When Ag3Cu5O4 [Cm] (+3% biaxial strain in the (001) plane) is calculated with PBEsol, the V/N is 14.2 A^3/atom.
We ran r2SCAN on hafnium titanium silicide (HfTi3Si4) [Pmmm] and found that its distance from Hf to its farthest first-shell neighbor is 2.934 angstrom.
When scandium vanadium bromide (ScVBr6) [P-31m] (uniaxial [1-100] strain of +2%) is calculated with rVV10, the V/N is 29.8 A^3/atom.
We ran PBE on BiLiGe2O6 [P4/mmm] and found that its calculated E_gap is 0.54 eV.